Formula, Space group, Method, Average volume per atom [Å³ per atom]
ordered Mg₀.₄Hg₀.₆Te, I4̄m2, DFT-PBEsol, 34
Sc4AsTeSeS, P2/m, DFT-PBEsol, 20
Fe₃Ni₄W, I4/mmm, DFT-PBEsol, 11
Ba₄O₁₀Zr₃, I4/mmm, DFT (r2SCAN), 16